Computed values

ionizing collision of an electron with a free AlBr2I molecule producing AlBr2 + I⁺ + 2e
functional: CCSD(T)//ωB97X-D3(BJ)
remark: not checked against measurements
thermochemical threshold energy at 0 K: 13.63 eV

GaH(PH3)⁺ + H + 2e⁻ channel in electron ionization of gaseous GaH2(PH3)
functional: r2SCAN-D4//ωB97X-D3(BJ)
remark: not checked against measurements
thermochemical threshold energy at 0 K: 9.31 eV

gas-phase ion-pair formation e⁻ + Mo(NtBu)2(OH)2 → Mo(NtBu)2(OH)⁺ + OH⁻ + e⁻
functional: B2GP-PLYP-D3(BJ)//ωB97X-D3(BJ)
remark: not checked against measurements
thermochemical threshold energy at 0 K: 9.46 eV

gas-phase dissociative ionization e⁻ + MoCp2(OMe)2 → MoCp2(OMe) + OCH3⁺ (rearranged) + 2 e⁻
functional: PBE0-D3(BJ)//ωB97X-D3(BJ)
remark: not checked against measurements
thermochemical threshold energy at 0 K: 9.56 eV

the gas-phase dissociative electron attachment e⁻ + SeH(NCO) → SeH + NCO⁻
functional: CCSD(T)//ωB97X-D3(BJ)
remark: not checked against measurements
thermochemical threshold energy at 0 K: -1.10 eV

the gas-phase dissociative ionization e⁻ + BuPO3H2 → nBu + PO(OH)2⁺ + 2 e⁻, parent molecule: butylphosphonic acid
functional: ωB97M-V//ωB97X-D3(BJ)
remark: not checked against measurements
thermochemical threshold energy at 0 K: 11.95 eV

gas-phase dissociative ionization e⁻ + AlF3(NCMe) → AlF2(NCMe)⁺ + F + 2 e⁻, NCMe: acetonitrile
functional: ωB97M-V//ωB97X-D3(BJ)
remark: not checked against measurements
thermochemical threshold energy at 0 K: 12.89 eV

C(OH)2⁺ + O + 2e⁻ channel in electron ionization of gaseous CO(OH)2, parent molecule: carbonic acid
functional: B2GP-PLYP-D3(BJ)//ωB97X-D3(BJ)
remark: this method's mean absolute error is over its lab check's limit
thermochemical threshold energy at 0 K: 15.59 eV

ionizing collision of an electron with a free FeCl(CO)4 molecule producing Fe(CO)4 + Cl⁺ + 2e
functional: B2GP-PLYP-D3(BJ)//ωB97X-D3(BJ)
remark: not checked against measurements; a ground state's spin is unsure; spin-contaminated
thermochemical threshold energy at 0 K: 16.03 eV

ionizing collision of an electron with a free IrF molecule yielding Ir + F⁺ + 2e
functional: r2SCAN-D4//ωB97X-D3(BJ)
remark: not checked against measurements; includes a large, rough spin-orbit shift
thermochemical threshold energy at 0 K: 21.84 eV

gas-phase EI fragmentation pathway Zn(O2CH)2 + e⁻ → [Zn(O2CH)]⁺ + O2CH + 2e⁻
functional: r2SCAN-D4//ωB97X-D3(BJ)
remark: not checked against measurements
thermochemical threshold energy at 0 K: 12.61 eV

gas-phase dissociative ionization e⁻ + GeMe2(NMe2) → GeMe2 + NMe2⁺ + 2 e⁻
functional: r2SCAN-D4//ωB97X-D3(BJ)
remark: not checked against measurements; a structure keeps a stray imaginary mode; a ground state's spin is unsure; the ion is taken intact, though it has a lower isomer
thermochemical threshold energy at 0 K: 10.65 eV